DFT results

* HfOsGe (P-62m): r²SCAN + SOC (remark: not checked against measurements; the lattice has imaginary phonons at 295 K in one or more functionals) resistivity–mean free path product for transport along a, constant-λ approximation 41.3 ×10⁻¹⁶ Ω m², resistivity–mean free path product for transport along c, constant-λ approximation 7.30 ×10⁻¹⁶ Ω m², ρλ averaged over directions at constant λ 16.2 ×10⁻¹⁶ Ω m²